{"formula": "a-InGaZnO₄ obtained at a quenching rate of 3 K ps⁻¹", "case": "O atom (bonded to 3 In and 1 Ga; 3.05 Å from the defect) at an O vacancy (charge +2; the missing O was bonded to 1 In, 1 Ga and 1 Zn; nearest metals Zn at 2.2 Å, Ga at 2.5 Å, In at 2.7 Å, Ga at 3.2 Å and In at 3.4 Å)", "xc": "r²SCAN", "remark": "not checked against measurements; a learned potential made the glass; without the cell's charged background, about 0.2 eV higher per unit of positive charge; with the core hole its sign may differ", "O 1s binding energy shift in the initial-state approximation, relative to the O mean in the pristine film [eV]": 0.43, "initial-state oxygen 1s core-electron binding energy minus that of the same atom without the defect [eV]": 0.13}
{"formula": "F-substituted α-quartz SiO₂(0001) (4.9 O nm⁻² removed from the clean siloxane surface, 2 F added per O removed)", "case": "removal of one surface atom as SiF4(g), cell area 1.44 nm²", "xc": "RPBE//r²SCAN+rVV10", "remark": "not checked against measurements; a rebuilt layer, which a real surface needn't reach; an upper bound", "minimum removal energy over the sites sampled, any ligands coming from the surface [eV]": 4.76}